Simulation summary

With LAK on r2SCAN geometries, we obtain for an O atom (neighbours Ga at 1.82 Å (which has 5 O), Zn at 1.94 Å (4 O), In at 2.09 Å (5 O); 2.69 Å from the defect) at an O vacancy holding one H (charge -1; as H on metal; the missing O was bonded to 2 In and 2 Zn; nearest metals Zn at 1.6 Å, Zn at 2.2 Å, In at 2.3 Å, In at 2.6 Å and Zn at 3.1 Å) in amorphous InGaZnO4 (remark: such values missed their lab check; a learned potential made the glass; it may ionize in a larger cell; metals trap two of the electrons, and in HSE06 such forms are almost never as stable as charge +1; includes a lasting rearrangement of the glass) a nuclear quadrupole coupling constant C_Q of ¹⁷O of 5.15 MHz and a ηQ of 0.40.